Relaxed structures from a DFT study of the etch step (*O)2(*S)SiF + H(g) → (*O)2SiHF + *S• (H• breaking the Si-S back bond, from the Si side; S in place of one of the site's O neighbours) on α-cristobalite SiO2(101) with 4.9 single silanols per nm²

They can include metastable forms, forms that only their symmetry keeps from distorting, and reference structures, such as a clean host or a free molecule. Many lattices were held, and may come from another functional. Learned potentials proposed many of the starting structures, and made any amorphous part.

A slab (1 F, 16 H, 62 O, 1 S and 32 Si atoms, net moment 1 μB), relaxed in r2SCAN+rVV10 with the first 40 atoms held:
112
Lattice="12.8567 0 0 -2.0524 12.6918 0 0 0 22.5" pbc="T T F"
H 7.08 2.814 6
H 3.353 5.987 6
H -0.375 9.16 6
H 8.755 12.333 6
H 1.73 0.184 6.474
H 10.859 3.357 6.474
H 7.132 6.53 6.474
H 3.405 9.703 6.474
O 5.86 1.102 7.332
O 2.133 4.275 7.332
O 11.262 7.448 7.332
O 7.535 10.621 7.332
Si 6.589 2.542 7.355
Si 2.862 5.715 7.355
Si -0.866 8.888 7.355
Si 8.264 12.061 7.355
Si 2.254 0.295 7.843
O 9.267 0.518 7.774
Si 11.383 3.467 7.843
O 5.539 3.691 7.774
Si 7.656 6.64 7.843
O 1.812 6.864 7.774
Si 3.929 9.813 7.843
O 10.941 10.037 7.774
O 0 2.816 7.898
O 9.129 5.989 7.898
O 5.402 9.162 7.898
O 1.675 12.335 7.898
Si 5.232 0.017 8.345
O 2.383 1.84 8.29
Si 1.505 3.19 8.345
O 11.512 5.013 8.29
Si 10.634 6.363 8.345
O 7.785 8.186 8.29
Si 6.907 9.536 8.345
O 4.058 11.358 8.29
O 7.806 2.577 8.414
O 4.078 5.75 8.414
O 0.351 8.923 8.414
O 9.481 12.096 8.414
Si 9.1 1.715 8.859
O 10.408 2.666 8.868
Si 5.378 4.891 8.853
O 6.679 5.849 8.864
Si 1.65 8.064 8.852
O 2.953 9.022 8.867
Si 10.779 11.238 8.852
O -0.774 12.192 8.865
O 5.239 0.642 9.831
O 1.572 3.89 9.796
O 10.686 7.04 9.806
O 6.903 10.172 9.831
O 5.206 4.292 10.346
O 1.453 7.485 10.348
O 10.564 10.673 10.35
O 8.89 1.142 10.373
O 0.27 2.165 11.203
O 9.16 5.448 11.194
Si 10.006 6.825 11.246
O 1.675 11.67 11.217
Si 4.526 0.387 11.251
Si 0.949 3.631 11.254
O 5.498 8.498 11.294
Si 6.263 9.922 11.289
O 3.541 1.619 11.586
O -0.127 4.782 11.604
O 9.029 8.059 11.584
O 5.231 11.13 11.628
Si 9.535 1.451 11.831
O 11.011 0.814 11.931
Si 5.722 4.492 11.871
Si 1.953 7.68 11.878
Si 11.077 10.867 11.874
O 9.681 3.042 12.075
O 7.209 3.897 12.083
O 3.419 7.049 12.091
O -0.337 10.172 12.069
O 5.808 6.057 12.246
O -1.567 12.428 12.241
Si 12.542 1.135 12.308
Si 8.742 4.343 12.306
O 2.074 9.25 12.256
Si 1.192 10.599 12.345
O 5.668 0.365 12.4
O 2.118 3.7 12.372
O 11.165 6.782 12.373
Si 4.959 7.424 12.396
O 7.43 9.978 12.4
Si 3.381 2.755 12.737
Si -0.376 5.916 12.739
O 4.709 3.67 12.833
O 0.899 6.906 12.837
Si 8.761 9.138 12.765
Si 4.887 12.161 12.817
O 10.013 10.159 12.863
S 8.501 0.664 13.517
O -0.175 1.817 13.782
O 8.975 4.961 13.793
O 1.365 11.294 13.809
O 5.089 8.034 13.887
O 2.979 2.042 14.146
H 9.887 4.933 14.121
F 4.423 11.327 14.093
H 0.711 1.771 14.171
O -0.753 5.2 14.154
H 5.973 8.204 14.234
O 8.432 8.385 14.166
H 3.366 1.178 14.33
H -0.35 4.344 14.34
H 8.808 7.511 14.316
H 2.149 11.032 14.306
H 7.754 11.226 15.029

A slab (1 F, 16 H, 62 O, 1 S and 32 Si atoms, net moment 1 μB), relaxed in r2SCAN+rVV10 with the first 40 atoms held:
112
Lattice="12.8567 0 0 -2.0524 12.6918 0 0 0 22.5" pbc="T T F"
H 7.08 2.814 6
H 3.353 5.987 6
H -0.375 9.16 6
H 8.755 12.333 6
H 1.73 0.184 6.474
H 10.859 3.357 6.474
H 7.132 6.53 6.474
H 3.405 9.703 6.474
O 5.86 1.102 7.332
O 2.133 4.275 7.332
O 11.262 7.448 7.332
O 7.535 10.621 7.332
Si 6.589 2.542 7.355
Si 2.862 5.715 7.355
Si -0.866 8.888 7.355
Si 8.264 12.061 7.355
Si 2.254 0.295 7.843
O 9.267 0.518 7.774
Si 11.383 3.467 7.843
O 5.539 3.691 7.774
Si 7.656 6.64 7.843
O 1.812 6.864 7.774
Si 3.929 9.813 7.843
O 10.941 10.037 7.774
O 0 2.816 7.898
O 9.129 5.989 7.898
O 5.402 9.162 7.898
O 1.675 12.335 7.898
Si 5.232 0.017 8.345
O 2.383 1.84 8.29
Si 1.505 3.19 8.345
O 11.512 5.013 8.29
Si 10.634 6.363 8.345
O 7.785 8.186 8.29
Si 6.907 9.536 8.345
O 4.058 11.358 8.29
O 7.806 2.577 8.414
O 4.078 5.75 8.414
O 0.351 8.923 8.414
O 9.481 12.096 8.414
Si 9.101 1.716 8.856
O 10.408 2.668 8.867
Si 5.378 4.891 8.853
O 6.679 5.848 8.863
Si 1.65 8.065 8.854
O 2.954 9.02 8.866
Si 10.779 11.238 8.852
O -0.775 12.192 8.865
O 5.256 0.643 9.828
O 1.557 3.871 9.804
O 10.703 7.046 9.801
O 6.882 10.182 9.828
O 5.201 4.294 10.345
O 8.914 1.152 10.38
O 1.454 7.492 10.353
O 10.555 10.678 10.351
Si 4.553 0.365 11.25
O 0.178 2.188 11.222
O 9.121 5.508 11.18
Si 10.01 6.855 11.235
O 1.68 11.658 11.181
Si 0.924 3.625 11.26
O 5.501 8.498 11.298
Si 6.251 9.931 11.29
O 3.556 1.596 11.577
O -0.12 4.805 11.606
O 9.054 8.105 11.557
O 5.217 11.128 11.664
Si 9.518 1.525 11.837
Si 5.708 4.492 11.873
Si 1.946 7.698 11.886
Si 11.067 10.887 11.874
O 9.705 3.119 12.015
O 10.947 0.822 12.066
O 7.206 3.916 12.08
O 3.411 7.068 12.108
O -0.347 10.198 12.068
O -1.601 12.452 12.23
Si 8.732 4.392 12.286
O 5.789 6.055 12.256
O 2.06 9.266 12.263
Si 1.184 10.621 12.334
O 5.674 0.317 12.404
Si 12.505 1.152 12.351
O 2.101 3.658 12.37
O 11.155 6.789 12.375
Si 4.954 7.432 12.404
O 7.442 9.993 12.379
Si 3.379 2.725 12.727
Si -0.379 5.932 12.742
O 4.696 3.66 12.828
O 0.89 6.926 12.845
Si 8.768 9.157 12.752
O 10.011 10.185 12.877
Si 4.894 12.116 12.916
S 8.279 1.024 13.515
H 6.373 11.617 13.685
O -0.149 1.823 13.82
O 8.977 4.982 13.782
O 1.334 11.337 13.79
O 5.104 8.048 13.891
O 2.986 2.002 14.136
H 9.894 4.959 14.098
O 8.419 8.394 14.143
H 0.757 1.792 14.166
O -0.766 5.215 14.155
H 5.996 8.185 14.235
H 2.196 11.22 14.213
F 4.192 11.381 14.167
H 3.313 1.104 14.268
H 8.827 7.539 14.318
H -0.344 4.373 14.361

A slab (1 F, 16 H, 62 O, 1 S and 32 Si atoms, net moment 1 μB), relaxed in r2SCAN+rVV10 with the first 40 atoms held:
112
Lattice="12.8567 0 0 -2.0524 12.6918 0 0 0 22.5" pbc="T T F"
H 7.08 2.814 6
H 3.353 5.987 6
H -0.375 9.16 6
H 8.755 12.333 6
H 1.73 0.184 6.474
H 10.859 3.357 6.474
H 7.132 6.53 6.474
H 3.405 9.703 6.474
O 5.86 1.102 7.332
O 2.133 4.275 7.332
O 11.262 7.448 7.332
O 7.535 10.621 7.332
Si 6.589 2.542 7.355
Si 2.862 5.715 7.355
Si -0.866 8.888 7.355
Si 8.264 12.061 7.355
Si 2.254 0.295 7.843
O 9.267 0.518 7.774
Si 11.383 3.467 7.843
O 5.539 3.691 7.774
Si 7.656 6.64 7.843
O 1.812 6.864 7.774
Si 3.929 9.813 7.843
O 10.941 10.037 7.774
O 0 2.816 7.898
O 9.129 5.989 7.898
O 5.402 9.162 7.898
O 1.675 12.335 7.898
Si 5.232 0.017 8.345
O 2.383 1.84 8.29
Si 1.505 3.19 8.345
O 11.512 5.013 8.29
Si 10.634 6.363 8.345
O 7.785 8.186 8.29
Si 6.907 9.536 8.345
O 4.058 11.358 8.29
O 7.806 2.577 8.414
O 4.078 5.75 8.414
O 0.351 8.923 8.414
O 9.481 12.096 8.414
Si 9.1 1.714 8.859
O 10.408 2.665 8.868
Si 5.378 4.891 8.854
O 6.679 5.849 8.864
Si 1.65 8.064 8.853
O 2.954 9.021 8.867
Si 10.779 11.238 8.852
O -0.773 12.192 8.865
O 5.24 0.645 9.829
O 1.577 3.893 9.794
O 10.687 7.038 9.807
O 6.902 10.168 9.833
O 5.205 4.295 10.348
O 1.447 7.488 10.349
O 8.891 1.142 10.374
O 10.564 10.676 10.351
Si 4.529 0.383 11.247
O 0.272 2.162 11.189
Si 0.95 3.628 11.248
O 9.159 5.445 11.193
Si 10.007 6.82 11.246
O 1.688 11.66 11.211
O 5.507 8.492 11.306
Si 6.267 9.918 11.294
O 3.534 1.608 11.582
O -0.129 4.776 11.596
O 9.032 8.056 11.583
O 5.231 11.123 11.633
Si 9.533 1.449 11.834
O 11.012 0.818 11.934
Si 5.717 4.489 11.876
Si 1.948 7.675 11.88
Si 11.078 10.871 11.874
O 9.676 3.04 12.081
O 7.206 3.897 12.088
O 3.415 7.044 12.08
O -0.335 10.177 12.066
O -1.567 12.432 12.245
Si 12.544 1.141 12.303
Si 8.739 4.343 12.308
O 5.8 6.051 12.263
O 2.069 9.244 12.267
Si 1.194 10.598 12.344
O 5.673 0.372 12.393
O 2.116 3.693 12.37
O 11.166 6.775 12.374
Si 4.951 7.421 12.402
O 7.437 9.978 12.404
Si 3.376 2.744 12.734
Si -0.377 5.904 12.736
O 4.705 3.657 12.831
O 0.897 6.895 12.836
Si 8.768 9.135 12.765
Si 4.885 12.16 12.817
O 10.016 10.161 12.863
S 8.507 0.649 13.519
O -0.166 1.837 13.77
O 8.975 4.967 13.793
O 1.364 11.306 13.804
O 5.056 8.032 13.895
O 2.974 2.025 14.141
H 9.888 4.941 14.118
O -0.752 5.176 14.145
F 4.399 11.331 14.09
H 0.722 1.793 14.156
O 8.451 8.386 14.169
H 3.331 1.144 14.301
H -0.386 4.296 14.298
H 8.802 7.499 14.306
H 5.929 8.239 14.25
H 2.154 11.058 14.298
H 6.834 10.516 15.203

A slab (1 F, 16 H, 62 O, 1 S and 32 Si atoms, net moment 1 μB), relaxed in r2SCAN+rVV10 with the first 40 atoms held:
112
Lattice="12.8567 0 0 -2.0524 12.6918 0 0 0 22.5" pbc="T T F"
H 7.08 2.814 6
H 3.353 5.987 6
H -0.375 9.16 6
H 8.755 12.333 6
H 1.73 0.184 6.474
H 10.859 3.357 6.474
H 7.132 6.53 6.474
H 3.405 9.703 6.474
O 5.86 1.102 7.332
O 2.133 4.275 7.332
O 11.262 7.448 7.332
O 7.535 10.621 7.332
Si 6.589 2.542 7.355
Si 2.862 5.715 7.355
Si -0.866 8.888 7.355
Si 8.264 12.061 7.355
Si 2.254 0.295 7.843
O 9.267 0.518 7.774
Si 11.383 3.467 7.843
O 5.539 3.691 7.774
Si 7.656 6.64 7.843
O 1.812 6.864 7.774
Si 3.929 9.813 7.843
O 10.941 10.037 7.774
O 0 2.816 7.898
O 9.129 5.989 7.898
O 5.402 9.162 7.898
O 1.675 12.335 7.898
Si 5.232 0.017 8.345
O 2.383 1.84 8.29
Si 1.505 3.19 8.345
O 11.512 5.013 8.29
Si 10.634 6.363 8.345
O 7.785 8.186 8.29
Si 6.907 9.536 8.345
O 4.058 11.358 8.29
O 7.806 2.577 8.414
O 4.078 5.75 8.414
O 0.351 8.923 8.414
O 9.481 12.096 8.414
Si 9.101 1.713 8.868
O 10.409 2.664 8.859
Si 5.375 4.89 8.855
O 6.679 5.843 8.862
Si 1.649 8.063 8.856
O 2.956 9.018 8.868
Si 10.775 11.24 8.851
O -0.772 12.186 8.865
O 1.601 3.903 9.786
O 10.72 7.07 9.791
O 6.885 10.151 9.839
O 5.247 0.59 9.856
O 5.175 4.294 10.347
O 8.918 1.175 10.399
O 1.449 7.495 10.358
O 10.512 10.702 10.352
O 9.054 5.617 11.146
O 0.324 2.154 11.175
Si 1.003 3.618 11.246
Si 10.023 6.902 11.225
O 5.654 8.254 11.214
O 1.629 11.579 11.176
Si 4.524 0.269 11.258
Si 6.237 9.76 11.259
O 3.544 1.495 11.615
O -0.085 4.751 11.606
O 9.122 8.189 11.562
O 5.013 10.771 11.613
Si 9.592 1.624 11.82
O 9.815 3.238 11.839
O 11.024 0.883 11.935
Si 5.731 4.398 11.867
Si 1.936 7.669 11.895
Si 11.019 10.9 11.874
O 7.257 3.885 11.96
O -0.431 10.125 12.036
O 3.421 7.078 12.084
Si 8.758 4.422 12.194
O -1.561 12.449 12.243
Si 12.564 1.167 12.301
O 2.196 3.662 12.342
O 1.989 9.228 12.324
Si 1.088 10.565 12.333
O 5.65 0.133 12.431
O 5.742 5.921 12.384
O 11.17 6.748 12.355
Si 4.982 7.338 12.389
O 7.361 9.961 12.403
Si 3.405 2.657 12.735
Si -0.376 5.876 12.734
O 4.785 3.489 12.819
O 0.901 6.861 12.847
Si 8.741 9.196 12.767
O 9.93 10.283 12.899
Si 4.628 11.675 12.886
H 5.876 12.193 13.526
S 8.513 1.39 13.611
O 8.974 4.958 13.716
O -0.125 1.88 13.759
O 5.145 8.074 13.821
O 1.177 11.33 13.773
F 3.908 10.829 14.027
H 0.769 1.839 14.134
O 2.956 1.967 14.144
H 9.88 4.904 14.057
O -0.77 5.145 14.136
O 8.421 8.395 14.143
H 6.036 8.145 14.186
H 3.212 1.043 14.262
H -0.439 4.246 14.266
H 8.861 7.553 14.306
H 1.917 11.052 14.324

A slab (1 F, 16 H, 62 O, 1 S and 32 Si atoms, net moment 1 μB), relaxed in r2SCAN+rVV10 with the first 40 atoms held:
112
Lattice="12.8567 0 0 -2.0524 12.6918 0 0 0 22.5" pbc="T T F"
H 7.08 2.814 6
H 3.353 5.987 6
H -0.375 9.16 6
H 8.755 12.333 6
H 1.73 0.184 6.474
H 10.859 3.357 6.474
H 7.132 6.53 6.474
H 3.405 9.703 6.474
O 5.86 1.102 7.332
O 2.133 4.275 7.332
O 11.262 7.448 7.332
O 7.535 10.621 7.332
Si 6.589 2.542 7.355
Si 2.862 5.715 7.355
Si -0.866 8.888 7.355
Si 8.264 12.061 7.355
Si 2.254 0.295 7.843
O 9.267 0.518 7.774
Si 11.383 3.467 7.843
O 5.539 3.691 7.774
Si 7.656 6.64 7.843
O 1.812 6.864 7.774
Si 3.929 9.813 7.843
O 10.941 10.037 7.774
O 0 2.816 7.898
O 9.129 5.989 7.898
O 5.402 9.162 7.898
O 1.675 12.335 7.898
Si 5.232 0.017 8.345
O 2.383 1.84 8.29
Si 1.505 3.19 8.345
O 11.512 5.013 8.29
Si 10.634 6.363 8.345
O 7.785 8.186 8.29
Si 6.907 9.536 8.345
O 4.058 11.358 8.29
O 7.806 2.577 8.414
O 4.078 5.75 8.414
O 0.351 8.923 8.414
O 9.481 12.096 8.414
Si 10.777 11.241 8.849
Si 9.1 1.712 8.868
O 10.409 2.662 8.857
Si 5.374 4.889 8.854
O 6.678 5.842 8.863
Si 1.649 8.065 8.852
O 2.957 9.016 8.87
O -0.77 12.187 8.865
O 1.615 3.911 9.781
O 10.695 7.058 9.8
O 6.893 10.14 9.844
O 5.26 0.592 9.855
O 5.157 4.294 10.344
O 10.528 10.703 10.349
O 8.921 1.164 10.396
O 1.438 7.5 10.355
O 0.327 2.159 11.147
Si 1.015 3.616 11.238
O 9.045 5.635 11.212
O 5.701 8.228 11.234
O 1.679 11.543 11.162
Si 4.549 0.248 11.256
Si 10.03 6.911 11.258
Si 6.276 9.741 11.274
O 3.548 1.453 11.625
O -0.067 4.747 11.606
O 9.156 8.212 11.611
O 5.034 10.734 11.628
Si 9.605 1.623 11.81
O 9.817 3.237 11.807
O 11.038 0.879 11.918
O 7.251 3.855 11.917
Si 5.728 4.37 11.859
Si 1.935 7.654 11.886
Si 11.053 10.918 11.863
O 3.423 7.049 12.05
O -0.401 10.132 12.022
Si 8.745 4.398 12.205
O -1.518 12.47 12.213
Si 12.578 1.171 12.277
O 2.21 3.638 12.333
O 2.011 9.206 12.345
Si 1.119 10.552 12.327
O 5.678 0.114 12.427
O 5.724 5.886 12.407
O 11.199 6.735 12.358
Si 4.983 7.309 12.364
O 7.394 9.951 12.415
Si 3.409 2.625 12.734
Si -0.359 5.859 12.746
O 4.793 3.452 12.814
Si 8.796 9.235 12.816
O 0.924 6.846 12.856
O 9.971 10.336 12.904
Si 4.665 11.665 12.884
H 5.912 12.193 13.513
S 8.536 1.389 13.608
O -0.118 1.892 13.734
O 8.876 4.826 13.76
O 5.231 8.097 13.768
O 1.207 11.331 13.761
F 3.946 10.826 14.042
H 0.773 1.849 14.117
O 2.957 1.945 14.147
H 9.76 5.012 14.105
O -0.715 5.12 14.149
H -0.479 4.186 14.22
H 3.184 1.012 14.251
O 8.676 8.519 14.256
H 1.976 11.097 14.293
H 4.593 8.008 14.479
H 7.848 8.07 14.454

A slab (1 F, 16 H, 62 O, 1 S and 32 Si atoms, net moment 1 μB), relaxed in r2SCAN+rVV10 with the first 40 atoms held:
112
Lattice="12.8567 0 0 -2.0524 12.6918 0 0 0 22.5" pbc="T T F"
H 7.08 2.814 6
H 3.353 5.987 6
H -0.375 9.16 6
H 8.755 12.333 6
H 1.73 0.184 6.474
H 10.859 3.357 6.474
H 7.132 6.53 6.474
H 3.405 9.703 6.474
O 5.86 1.102 7.332
O 2.133 4.275 7.332
O 11.262 7.448 7.332
O 7.535 10.621 7.332
Si 6.589 2.542 7.355
Si 2.862 5.715 7.355
Si -0.866 8.888 7.355
Si 8.264 12.061 7.355
Si 2.254 0.294 7.843
O 9.266 0.518 7.774
Si 11.383 3.467 7.843
O 5.539 3.691 7.774
Si 7.656 6.64 7.843
O 1.812 6.864 7.774
Si 3.929 9.813 7.843
O 10.942 10.037 7.774
O 0 2.816 7.898
O 9.129 5.989 7.898
O 5.402 9.162 7.898
O 1.675 12.335 7.898
Si 5.232 0.017 8.345
O 2.383 1.84 8.29
Si 1.505 3.19 8.345
O 11.512 5.013 8.29
Si 10.634 6.363 8.345
O 7.785 8.186 8.29
Si 6.907 9.536 8.345
O 4.058 11.358 8.29
O 7.806 2.577 8.414
O 4.078 5.75 8.414
O 0.351 8.923 8.414
O 9.48 12.096 8.414
Si 9.1 1.712 8.868
O 10.409 2.663 8.859
Si 5.375 4.89 8.855
O 6.679 5.844 8.863
Si 1.65 8.064 8.856
O 2.956 9.019 8.869
Si 10.775 11.24 8.85
O -0.772 12.187 8.866
O 1.599 3.905 9.786
O 10.71 7.067 9.794
O 6.887 10.154 9.837
O 5.245 0.593 9.855
O 5.177 4.293 10.347
O 8.919 1.167 10.398
O 1.452 7.494 10.358
O 10.516 10.7 10.35
O 0.315 2.166 11.178
Si 0.999 3.627 11.246
O 9.052 5.621 11.172
Si 10.02 6.907 11.234
O 5.656 8.26 11.215
O 1.624 11.586 11.176
Si 4.519 0.276 11.256
Si 6.236 9.767 11.257
O 3.542 1.504 11.614
O -0.085 4.764 11.607
O 9.123 8.198 11.573
O 5.01 10.777 11.606
Si 9.593 1.618 11.818
O 9.814 3.231 11.827
O 11.025 0.876 11.936
Si 5.733 4.4 11.867
Si 1.942 7.673 11.894
Si 11.026 10.906 11.87
O 7.256 3.88 11.965
O -0.428 10.127 12.041
O 3.427 7.081 12.085
Si 8.759 4.411 12.204
O -1.55 12.455 12.229
Si 12.565 1.168 12.3
O 2.192 3.669 12.342
O 1.997 9.234 12.316
Si 1.092 10.568 12.333
O 5.644 0.14 12.429
O 5.748 5.924 12.38
O 11.172 6.761 12.36
Si 4.988 7.34 12.39
O 7.359 9.973 12.402
Si 3.402 2.665 12.735
Si -0.373 5.888 12.736
O 4.783 3.497 12.82
O 0.906 6.871 12.849
Si 8.74 9.215 12.77
O 9.933 10.299 12.898
Si 4.628 11.684 12.878
H 5.879 12.205 13.506
S 8.517 1.388 13.612
O 8.979 4.912 13.736
O -0.124 1.87 13.763
O 5.153 8.074 13.822
O 1.185 11.325 13.776
F 3.918 10.839 14.027
H 0.773 1.832 14.133
O 2.952 1.978 14.145
H 9.892 4.889 14.059
O -0.769 5.16 14.139
H 6.045 8.143 14.187
O 8.409 8.434 14.155
H 3.223 1.06 14.275
H -0.419 4.272 14.286
H 1.938 11.055 14.316
H 8.927 7.659 14.395

A slab (1 F, 16 H, 62 O, 1 S and 32 Si atoms, net moment 1 μB), relaxed in r2SCAN+rVV10 with the first 40 atoms held:
112
Lattice="12.8567 0 0 -2.0524 12.6918 0 0 0 22.5" pbc="T T F"
H 7.08 2.814 6
H 3.353 5.987 6
H -0.375 9.16 6
H 8.755 12.333 6
H 1.73 0.184 6.474
H 10.859 3.357 6.474
H 7.132 6.53 6.474
H 3.405 9.703 6.474
O 5.86 1.102 7.332
O 2.133 4.275 7.332
O 11.262 7.448 7.332
O 7.535 10.621 7.332
Si 6.589 2.542 7.355
Si 2.862 5.715 7.355
Si -0.866 8.888 7.355
Si 8.264 12.061 7.355
Si 2.254 0.295 7.843
O 9.267 0.518 7.774
Si 11.383 3.467 7.843
O 5.539 3.691 7.774
Si 7.656 6.64 7.843
O 1.812 6.864 7.774
Si 3.929 9.813 7.843
O 10.941 10.037 7.774
O 0 2.816 7.898
O 9.129 5.989 7.898
O 5.402 9.162 7.898
O 1.675 12.335 7.898
Si 5.232 0.017 8.345
O 2.383 1.84 8.29
Si 1.505 3.19 8.345
O 11.512 5.013 8.29
Si 10.634 6.363 8.345
O 7.785 8.186 8.29
Si 6.907 9.536 8.345
O 4.058 11.358 8.29
O 7.806 2.577 8.414
O 4.078 5.75 8.414
O 0.351 8.923 8.414
O 9.481 12.096 8.414
Si 9.1 1.713 8.868
O 10.409 2.663 8.858
Si 5.375 4.89 8.855
O 6.679 5.844 8.862
Si 1.649 8.064 8.856
O 2.956 9.019 8.869
Si 10.775 11.24 8.85
O -0.772 12.187 8.866
O 1.6 3.904 9.786
O 10.715 7.068 9.793
O 6.886 10.153 9.838
O 5.247 0.592 9.855
O 5.178 4.294 10.347
O 8.918 1.171 10.398
O 1.451 7.495 10.358
O 10.514 10.701 10.351
O 0.321 2.159 11.175
Si 1.001 3.622 11.246
O 9.053 5.618 11.159
Si 10.022 6.904 11.23
O 5.656 8.258 11.215
O 1.629 11.582 11.176
Si 4.524 0.273 11.257
Si 6.237 9.765 11.258
O 3.544 1.499 11.614
O -0.085 4.756 11.607
O 9.123 8.192 11.569
O 5.014 10.776 11.611
Si 9.593 1.621 11.819
O 9.817 3.235 11.828
O 11.025 0.879 11.934
Si 5.734 4.399 11.868
Si 1.94 7.671 11.895
Si 11.024 10.903 11.871
O 7.258 3.882 11.964
O -0.428 10.126 12.035
O 3.425 7.08 12.085
Si 8.761 4.415 12.199
O -1.555 12.452 12.236
Si 12.565 1.167 12.299
O 2.195 3.665 12.341
O 1.994 9.23 12.322
Si 1.091 10.566 12.332
O 5.65 0.139 12.43
O 5.747 5.922 12.382
O 11.173 6.755 12.357
Si 4.987 7.34 12.39
O 7.362 9.968 12.402
Si 3.404 2.661 12.735
Si -0.374 5.881 12.734
O 4.785 3.493 12.819
O 0.906 6.864 12.848
Si 8.742 9.206 12.769
O 9.934 10.289 12.899
Si 4.63 11.682 12.883
H 5.879 12.204 13.52
S 8.52 1.391 13.614
O 8.982 4.931 13.726
O -0.124 1.875 13.76
O 5.151 8.074 13.822
O 1.181 11.33 13.773
F 3.915 10.835 14.027
H 0.771 1.835 14.133
O 2.955 1.972 14.144
H 9.892 4.892 14.056
O -0.77 5.153 14.138
O 8.415 8.417 14.15
H 6.043 8.143 14.187
H 3.216 1.049 14.266
H -0.427 4.261 14.277
H 1.921 11.049 14.324
H 8.902 7.612 14.355

A slab (1 F, 16 H, 62 O, 1 S and 32 Si atoms, net moment 1 μB), relaxed in r2SCAN+rVV10 with the first 40 atoms held:
112
Lattice="12.8567 0 0 -2.0524 12.6918 0 0 0 22.5" pbc="T T F"
H 7.08 2.814 6
H 3.353 5.987 6
H -0.375 9.16 6
H 8.755 12.333 6
H 1.73 0.184 6.474
H 10.859 3.357 6.474
H 7.132 6.53 6.474
H 3.405 9.703 6.474
O 5.86 1.102 7.332
O 2.133 4.275 7.332
O 11.262 7.448 7.332
O 7.535 10.621 7.332
Si 6.589 2.542 7.355
Si 2.862 5.715 7.355
Si -0.866 8.888 7.355
Si 8.264 12.061 7.355
Si 2.254 0.295 7.843
O 9.267 0.518 7.774
Si 11.383 3.467 7.843
O 5.539 3.691 7.774
Si 7.656 6.64 7.843
O 1.812 6.864 7.774
Si 3.929 9.813 7.843
O 10.941 10.037 7.774
O 0 2.816 7.898
O 9.129 5.989 7.898
O 5.402 9.162 7.898
O 1.675 12.335 7.898
Si 5.232 0.017 8.345
O 2.383 1.84 8.29
Si 1.505 3.19 8.345
O 11.512 5.013 8.29
Si 10.634 6.363 8.345
O 7.785 8.186 8.29
Si 6.907 9.536 8.345
O 4.058 11.358 8.29
O 7.806 2.577 8.414
O 4.078 5.75 8.414
O 0.351 8.923 8.414
O 9.481 12.096 8.414
Si 9.1 1.714 8.867
O 10.409 2.665 8.862
Si 5.37 4.889 8.851
O 6.68 5.837 8.864
Si 1.652 8.065 8.853
O 2.956 9.022 8.867
Si 10.776 11.24 8.852
O -0.772 12.187 8.865
O 1.596 3.907 9.785
O 10.723 7.03 9.811
O 6.899 10.152 9.839
O 5.258 0.601 9.851
O 5.126 4.287 10.331
O 8.916 1.179 10.402
O 1.469 7.498 10.355
O 10.523 10.708 10.356
Si 4.533 0.271 11.248
O 0.328 2.169 11.187
O 9.049 5.64 11.239
O 5.711 8.234 11.214
O 1.638 11.584 11.151
Si 1.013 3.631 11.254
Si 10.067 6.891 11.271
Si 6.273 9.747 11.264
O 3.551 1.489 11.615
O -0.066 4.764 11.632
O 9.194 8.205 11.586
O 5.04 10.746 11.625
Si 9.598 1.619 11.819
O 7.239 3.814 11.837
Si 5.721 4.367 11.834
O 11.03 0.881 11.923
O 9.8 3.234 11.877
Si 1.976 7.687 11.884
Si 11.045 10.913 11.873
O -0.408 10.133 12.032
O 3.462 7.091 12.066
Si 8.704 4.396 12.193
O -1.539 12.464 12.233
Si 12.569 1.172 12.302
O 2.219 3.665 12.334
O 2.036 9.251 12.3
Si 1.114 10.572 12.316
O 5.663 0.122 12.416
O 5.769 5.885 12.364
O 11.211 6.723 12.397
Si 5.026 7.314 12.379
O 7.398 9.956 12.406
Si 3.411 2.648 12.738
O 4.801 3.469 12.82
Si -0.308 5.883 12.783
O 0.942 6.908 12.844
Si 8.786 9.211 12.781
O 9.961 10.312 12.914
Si 4.645 11.672 12.876
H 5.894 12.232 13.494
S 8.54 1.375 13.628
O 8.817 4.949 13.72
O -0.16 1.872 13.768
O 5.201 8.037 13.817
O 1.214 11.343 13.754
F 3.951 10.843 14.045
H 0.731 1.883 14.149
O 2.962 1.955 14.143
H 3.184 1.019 14.239
H -0.578 4.225 14.24
O -0.489 5.185 14.229
H 6.096 8.105 14.174
O 8.462 8.418 14.161
H 1.952 11.059 14.306
H 8.762 4.314 14.439
H 8.998 7.65 14.387
